Simulation summary

Sc2SeSi in Cmcm by r2SCAN → cell parameter a 3.880 Å, b 21.05 Å, cell parameter along the c axis 3.757 Å, crystallographic density D_x 4.264 g/cm^3, mean distance to the closest neighbouring atom 2.664 Å, minimum interatomic distance 2.524 Å
Hf4N2SZn in P-6m2, carbon atom occupying a nitrogen lattice site, site fraction 1/8 by HSE06 → D(E) averaged from about 0.4 eV below to about 0.4 eV above E_F 0.234 states/eV per atom